{"compound": "tetragonal Mg3Rh2Cu", "space_group": "P4/mmm, #123", "method": "r2SCAN", "cell volume per atom [Å^3/atom]": 14.9}
{"compound": "CuPSe4", "space_group": "C2/c", "method": "r²SCAN+rVV10", "cell volume per atom [Å^3/atom]": 27.0}
{"compound": "orthorhombic OsBr2F2", "space_group": "Cmmm, #65", "method": "r²SCAN+rVV10", "cell volume per atom [Å^3/atom]": 19.6}
{"compound": "orthorhombic Sc4IrGe8", "space_group": "Pmm2, #25", "method": "r2SCAN", "cell volume per atom [Å^3/atom]": 18.3}
{"compound": "trigonal Tl2Rh2SnS6", "space_group": "P-31m, #162", "method": "r2SCAN", "cell volume per atom [Å^3/atom]": 23.4}
{"compound": "rhombohedral YSc2S", "space_group": "R3m, #160", "method": "r2SCAN", "cell volume per atom [Å^3/atom]": 23.8}
{"compound": "tetragonal BaCaF4", "space_group": "P4/mmm, #123", "method": "r2SCAN", "cell volume per atom [Å^3/atom]": 16.5}
{"compound": "triclinic Ni2RhSe2", "space_group": "P-1, #2", "method": "r2SCAN", "cell volume per atom [Å^3/atom]": 14.9}